Calculated properties

| formula | space group | functional | refractive index at 589 nm (across c) | refractive index at 589 nm (along c) |
|---|---|---|---|---|
| FrRbH2Cl4 | I422 | r2SCAN+rVV10 shifted to the HSE06 gap | 1.67 | 1.58 |